With r2SCAN+rVV10, we obtain for CsTi11Bi3 [P-3m1] a mass per unit volume of 6.42 g/cm³, a signed distance to the hull of all other phases (positive above) of 26 meV per atom, an E_coh of 4.34 eV atom⁻¹ and a density of states at the Fermi energy of 0.55 per eV per atom. With r²SCAN, we obtain for ordered In₁.₅Al₀.₅O₃ [R3, no. 146] a mass per unit volume of 6.74 g/cm³, a signed distance to the hull of all other phases (positive above) of 61 meV per atom and an E_coh of 4.92 eV atom⁻¹. With rev-vdW-DF2, we obtain for Bi₂TeS₂ [R3̄m, no. 166] a mass per unit volume of 7.01 g/cm³ and a signed distance to the hull of all other phases (positive above) of 19 meV per atom. Calculations on ScTaN [P4/nmm, no. 129] with r²SCAN yield a mass per unit volume of 9.69 g/cm³, a signed distance to the hull of all other phases (positive above) of 36 meV per atom, an E_coh of 7.01 eV atom⁻¹ and a density of states at the Fermi energy of 0.45 per eV per atom.